Calculated properties

According to r2SCAN meta-GGA, zirconium nickel germanide (ZrNi2Ge2) [P4/nmm] has an unscreened Drude plasma energy of 3.93 eV, a lowest principal unscreened plasma frequency of 3.71 eV, a lowest bulk plasmon energy of 17.94 eV, an αs (opaque sample) of 46 %, a fraction of daylight transmitted by a 10-nm-thick film of 24 % and a hyperbolic bandwidth of 0.00 eV. At the HSE06 hybrid DFT level, BaBi2S4 [Cmcm] shows a calculated smallest direct gap of 1.46 eV, a calculated energy gap including spin-orbit interaction of 0.72 eV and a calculated lowest direct bandgap including spin-orbit interaction of 0.72 eV. At the r2SCAN meta-GGA level, intermetallic TiCu9In2 [R-3m] shows a free-carrier plasma frequency of 3.44 eV, a root-mean-square Fermi velocity of 3.77 ×10⁵ m/s, a figure of merit ρ0λ of 17.7 ×10⁻¹⁶ Ω m², a ħω_p,min of 3.24 eV, a maximum plasma frequency of 3.53 eV and a ρλ along the most favorable axis of 17.1 ×10⁻¹⁶ Ω m². According to r2SCAN meta-GGA, NaBeAsO4 [I-4] has a per-atom electron population of the occupied As(4s) states of 0.6, a centre of gravity of the occupied As 4s states with respect to the top of the valence band of -8.09 eV, a per-atom electron population of the occupied As(4p) states of 1.2, a centre of gravity of the occupied As 4p states with respect to the top of the valence band of -4.33 eV, a per-atom electron population of the occupied O(2p) states of 5.0 and a centre of gravity of the occupied O 2p states with respect to the top of the valence band of -1.86 eV. According to r2SCAN+U, Cl1 Co2 H3 O3 [C2/m] has a ΘCW of -4.1 K. At the r2SCAN meta-GGA level, LaAl7 [Fm-3m] shows an average Bader charge of La of 0.60 e and an average Bader charge of Al of -0.09 e. At the r2SCAN+rVV10 level, As2 O3 [C2] shows a me* of 1.20 mₑ. At the r2SCAN meta-GGA level, Na2Ag2NpS4 [C2/m] shows a mean atomic volume of 22.3 Å³ per atom. At the r2SCAN meta-GGA level, intermetallic CrAu5 [Cmmm] shows a C44 of 56.9 GPa, a C55 of 35.2 GPa and a C66 of 27.3 GPa. At the r2SCAN+rVV10 level, K1 Se1 Te1 Y1 [R3m] shows a valence-band separation Ev1 − Ev2 of 0.00 eV. According to r2SCAN+rVV10, C7H2ClF3O2 [P21/c] has an electron effective mass at 13° from the a axis of 1.5 mₑ, an electron effective mass along [010] of 2.6 mₑ and an effective mass of electrons at an angle of 13° to the normal of the ab plane of 4.7 mₑ. According to r2SCAN+rVV10, lead telluride (PbTe3) [Im-3m] has an average Bader charge of Pb of 0.71 e and an average Bader charge of Te of -0.24 e. According to r2SCAN meta-GGA, terbium ruthenium silicide (TbRu2Si2) [I4/mmm] has a density of states at the Fermi level of 0.42 per eV per atom. At the HSE06 hybrid DFT level, YTe2 [Immm] shows a calculated E_gap of 0.00 eV. According to r2SCAN meta-GGA, yttrium iridium silicide (Y3Ir3Si2) [Pnma] has a shortest Ir–Si distance of 2.37 Å, a shortest Y–Ir distance of 2.82 Å and a shortest Y–Si distance of 2.95 Å. At the r2SCAN+U shifted to the HSE06 gap level, Na5Ni2(CO3)2(PO4)2 [Pm] shows a calculated energy difference ΔE (absorption onset minus band gap) of 0.01 eV, a direct absorption onset at α = 10 μm⁻¹ of 1.24 eV, an α_direct at λ = 589 nm of 7.3 per μm and a photovoltaic efficiency limit of a 0.5 μm film from direct optical transitions of 29.7 %.